Calculated properties

reduced-density amorphous InGaZnO4 (ρ = 5.24 g cm⁻³), Zn atom (neighbours O at 1.88, 1.89, 2.03 and 2.04 Å; nearest metal In at 2.79 Å; 4.38 Å from the defect) at an O vacancy (charge +1; the missing O was bonded to 1 In, 2 Ga and 1 Zn; nearest metals Ga at 1.8 Å, Ga at 1.9 Å, In at 2.7 Å, Zn at 2.9 Å and Zn at 3.7 Å) by HSE06 on r²SCAN geometries (remark: a learned potential made the glass; this form is never the stable one in HSE06) → s-channel spin population in the atom's projector augmented-wave sphere 0.002 electrons, on-site p spin magnetisation within the PAW radius 0.002 electrons, d component of the site-projected spin magnetisation (PAW sphere) 0.001 electrons
O at the Σ7 (321)[-111] symmetric tilt grain boundary in bcc W, one solute atom per 0.94 nm² by DFT-PBEsol (remark: only its sign in r2SCAN was checked against measurements) → Rice-Wang embrittlement energy per solute atom, signed negative for embrittlers and positive for cohesion enhancers, solute at its lowest-energy site on either fracture surface -2.31 eV